the ZrNbSi2(11-20) surface (space group R-3m) (thickness t = 7.4 Å) was studied in PBE, where its mean distance to the nearest neighbour equals 2.543 Å, its distance between the film's outermost nuclei equals 6.021 Å and its shortest distance between two atoms equals 2.438 Å.
Within rev-vdW-DF2, a 2D form of TaWS4 (space group Cm) (1L nanosheet) is found to have a formation energy of -1.1 eV per atom.
A (010) film of CaSb2 (about 9 Å thick) was studied in PBE+U, where its work function equals 3.8 eV.
Within PBE, N on the O site (N_O) (next to 3 Ca and 3 Sr) in Sr2CaO3 (space group P-3m1) (-2.4% biaxial strain in the (0001) plane (cubic {111}), 8.33% N substitution) is found to have a lattice constant a of 3.508 Å, a lattice constant c of 9.009 Å, a mean distance from the doped site to its 6 nearest neighbours of 2.535 Å and a change in volume per atom of 0.727 %.
Within TPSS, AuCuSn2 (space group R3) is found to have a density of states within about 0.4 eV of the Fermi level of 0.350 states/eV per atom.
A neutral vacant Si site (Va_Si) (site 1 of 4) in PbGeSi4 (space group P3m1) (24-site supercell) was studied in PBE, where its density of states within about 0.4 eV of the Fermi level equals 0.281 states/eV per atom.
Al on the Zn site (Al_Zn) in InGaZnO4 (space group R3m) (1 out of 7) was studied in r2SCAN, where its substitution energy equals -3.0 eV.
In3Cu5O4 (space group P2) was studied in r2SCAN (remark: doubtful), where its density of states within about 0.4 eV of the Fermi level equals 0.167 states/eV per atom.
A (110)-oriented slab of ScAlN2 (film thickness ~8 Å, {100}-oriented with respect to the parent cubic axes, Ga in place of the outermost Sc) was studied in PBE, where its ionization potential equals 4.8 eV.
Si7P (space group R-3m) (far pair) was studied in PBEsol, where its shortest distance between the two P atoms equals 4.458 Å.
Within PET-OMAD-S (machine-learned potential), a neutral Se vacancy (site 6 of 7) in SnGa4Se7 (space group Pc) (24-atom cell, from the pure elements) is found to have a formation energy of 2.1 eV.
Nb2Rh5Cu2Al5 (space group P4mm) was studied in PBEsol, where its formation energy equals -0.7 eV per atom.